Calculated properties

tetragonal scheelite VBiO4 / vdW-DF-cx (remark: doubtful: it includes the strain energy of another functional's geometry) / heat of formation: -2.2 eV per atom
Ni3CoFe in R3m / r2SCAN (remark: doubtful: it includes the strain energy of another functional's geometry) / heat of formation: 0.0 eV per atom